Simulation summary

InAl₂B₂N₅ (space group Imm2), +3% uniaxial strain along [001], other dimensions held by SOGGA11 → theoretical band gap 1.9 eV